## AuInHfF6 [Cmme]
r2SCAN results
D_calc: 6.69 g/cc
energy relative to competing phases: 148 meV atom⁻¹
cohesive energy: 4.91 eV per atom

## MgSn18S41 [P1], scheme: MBD-FI, parts: layers
HSE06+TS (on r²SCAN+rVV10's structures) results
HSE06 exfoliation energy E_exf with TS dispersion correction: 9.8 meV/Å²